Simulation summary

beta-Ga2O3, interstitial C, charge +4 | PBEsol (remark: rough, as a distortion around the defect is nearly unstable) | on-site IFC of C (softest axis) 18.7 eV/Å² | on-site force constant of C along the intermediate principal axis 56.5 eV/Å² | on-site IFC of C (stiffest axis) 78.6 eV/Å²